{"formula": "amorphous SiO2 of ordinary density, built by bond switching", "case": "reaction Si-O + NH3 → Si-NH2 + H-O of one molecule with one Si-O bond, lowest found in a search over such bonds", "xc": "r2SCAN+rVV10", "remark": "barely checked against measurements; the glass is a bond-switching model; probably about 0.2 eV too low, to judge by coupled cluster on molecules", "ETS (vs. free gas + empty glass) [eV]": 0.49}
{"formula": "clean Ru(0001) surface", "case": "reaction [C3H7O]* + HfCl4 → Cl* + [C3H7O]HfCl3 at a full inhibitor layer of isopropanol (bound by iPrOH → C3H7O* + ½ H2; 3.8 per nm²), slab cell with a surface area of 1.57 nm²", "xc": "rev-vdW-DF2//r2SCAN+rVV10", "remark": "not checked against measurements; from a constrained structure, not a true saddle; the top may be a constrained point on the way into the layer", "transition-state energy relative to the separated reactants [eV]": 0.31}